Computed values

hybrid DFT (HSE06) predicts that ordered HgS$_{0.75}$Se$_{0.25}$ [Pmn2$_1$] has a calculated energy gap of 0.30 eV. rVV10 gives VSn3SSe7 [Pm] a calculated energy gap of 0.00 eV. PBEsol+DMFT predicts that Mn$_4$Ir$_2$Co$_4$CuAuAl$_4$ [I-42m] has a calculated energy gap of 0.00 eV. r2SCAN+D3(BJ) gives a 2D sheet of PtInF$_6$ [C2/m] (layer count 2) a calculated energy gap of 0.00 eV. hybrid DFT (HSE06) predicts that the (10-10) surface of Zr2Fe3Si [P63/mmc] (8.5 Å film) has a calculated energy gap of 0.00 eV. hybrid DFT (HSE06) predicts that a (1 0 0)-oriented ScRhAu$_2$ surface [I4/mmm] (9.7 Å thick film) has a calculated energy gap of 0.00 eV. DFT (PBEsol) gives a (1 0 0)-oriented BaI$_4$ surface [P-1] (23.0 Å thick film) a calculated energy gap of 1.56 eV. TASK predicts that AgSCO$_3$F$_3$ [R-3] has a calculated energy gap of 4.23 eV. DFT (PBEsol) predicts that a (11-20)-oriented MgCuAs surface [P3m1] (4.1 Å thick film) has a calculated energy gap of 0.58 eV. DD-r2SCANH gives Cd2TaN3 [C2/m] a calculated energy gap of 2.17 eV. DFT-LDA predicts that Sn2Mo2S5Se3 [Cm] has a calculated energy gap of 0.26 eV. rMS-RPBEl predicts that a (1 1 0)-oriented SrLaCoH$_6$ surface [F-43m] (5.1 Å thick film) has a calculated energy gap of 0.00 eV.